Crystal & Space group & System & Functional & Share of the heat-carrying phonons' scattering that is by four-phonon collisions at 300 K by the Boltzmann equation in r2SCAN [%] & Free path beyond which half of the heat is carried at 300 K by the Boltzmann equation in r2SCAN [nm] \\
\hline
Ni5Al6O14 & Pmma & temperature: 300 & r2SCAN & 3.9 & 41.6 \\
Mn3GeO8 & Cmmm & temperature: 300 & r2SCAN & 3.0 & 86.7 \\
VO(SO4) (oxovanadium(IV) sulfate) & P21/c & temperature: 300 & r2SCAN & 12.7 & 39.8 \\
Al2C4N8NaTl & P21212 & temperature: 300 & r2SCAN & 17.6 & 4.8 \\